Compound; Symmetry; Method; Average volume per atom [Å3/atom]
Ag6HgO8; Fm-3m, #225; r2SCAN; 16
BaLaTiMoO6; Pc; r2SCAN; 13
Hf2SbS5Br; P21/m; PBE; 32
KGe3NbO9; P-6c2, #188; r2SCAN+rVV10; 15
FePdF4; Cmmm; r2SCAN+U; 13
Sr2SiS4; P2_1/m, #11; r2SCANh; 25
CsAgF6; R-3; r2SCAN+rVV10; 17
ZrTaOs2; Pm-3m, #221; r2SCAN; 17